DFT (r2SCAN) predicts that the (110) surface of beryllium silicate (I-42d, tetragonal) has a surface energy σ of 1.1 J/m².
DFT (PBEsol) gives the (301) surface of FeCoB (Fmmm, orthorhombic) a surface energy σ of 3.1 J/m².
DFT (r2SCAN) predicts that the (01-12) surface of Co2Si3 (P-3m1, trigonal) (no spin) has a surface energy σ of 1.5 J/m².
DFT (r2SCAN) gives the (0001) surface of MnIr4Ga (P-6m2) a surface energy σ of 1.7 J/m².